We ran r²SCAN on amorphous Zn–Ge–Ga–Sn–O (22 at.% Zn, 10.4 at.% Ge, 5.4 at.% Ga, 3.7 at.% Sn and 58.4 at.% O) (remark: a learned potential made the glass) and found that its ε_s is 12.0.

When amorphous Ta–La–O (20.1 at.% Ta, 11.8 at.% La and 68.1 at.% O) is calculated with r²SCAN (remark: a learned potential made the glass), the ε_s is 22.3.